{"compound": "wurtzite GaN with Sc on 16.7% of the cation sites", "system": "(0001) film at 0% biaxial strain, one quasi-random Ga40Sc8N48 cell, single domain", "method": "r2SCAN+rVV10", "remark": "not checked against measurements", "elastic stiffness C11 [GPa]": 318, "elastic stiffness C12 [GPa]": 140, "elastic stiffness C13 [GPa]": 116, "elastic stiffness C33 [GPa]": 310, "elastic stiffness C44 [GPa]": 84}